Simulation summary

At the HSEsol level, the monoclinic Ta₂Mo(100) surface in C2/m, #12 (16.0 Å film) shows a workfunction of 3.96 eV.
According to OFR2, a (101̄0) surface slab of Ca₂MgIn₆ (about 11 Å thick (on the ordered crystal's own axes), with Al for the outermost In) has an electronic density of states near the Fermi level (within about 0.2 eV) of 0.388 states/eV per atom.